Simulation summary

r2SCAN meta-GGA gives W2Nb2CN (P3m1) a lowest optical phonon at the zone centre (negative if imaginary) of 65.43 cm⁻¹.